Computed values

[HSEsol] VCrPd6 intermetallic (P4/mmm, tetragonal), neutral C_{i} center, supercell of 32 atoms: near-Fermi-level density of states (DOS, window half-width ≈ 0.4 eV) = 0.499 states/eV per atom, spin polarization around the Fermi energy = 30.16 %, cell spin magnetic moment = 19.64 μB, maximum local spin moment = 3.551 μB
[LDA] Sr5Al6 intermetallic (P-6m2, hexagonal), Hf_{Sr} center (14-fold site), on 1 of 20 sublattice sites: near-Fermi-level density of states (DOS, window half-width ≈ 0.4 eV) = 0.587 states/eV per atom
[r2SCAN+SOC] SrLa3Au4 (P4/mmm): near-Fermi-level density of states (DOS, window half-width ≈ 0.4 eV) = 0.721 states/eV per atom
[HSEsol] ordered Hf0.75Ti0.25Se1.25Te0.75 (P3m1, trigonal), Sb_{Se} center (site 5 of 5), 5% Sb substitution: near-Fermi-level density of states (DOS, window half-width ≈ 0.4 eV) = 0.166 states/eV per atom
[r2SCAN] ruthenium(IV) oxide (Pa-3, cubic), vanadium atom occupying a ruthenium lattice site, on 1 of 8 sublattice sites: near-Fermi-level density of states (DOS, window half-width ≈ 0.4 eV) = 0.594 states/eV per atom
[SOGGA] Ca2N (R-3m), neutral O interstitial, 36-atom cell: near-Fermi-level density of states (DOS, window half-width ≈ 0.4 eV) = 0.287 states/eV per atom
[HISS] Sr2Rh2GeSi (P4mm), Ca substituting for Sr (next to 4 Rh and 4 Si), 1 in 8: near-Fermi-level density of states (DOS, window half-width ≈ 0.4 eV) = 0.388 states/eV per atom
[SOGGA11] ordered CaMg0.5Zn1.5 (P63/mmc, hexagonal), neutral V_{Mg} center, supercell of 36 atoms: near-Fermi-level density of states (DOS, window half-width ≈ 0.4 eV) = 0.559 states/eV per atom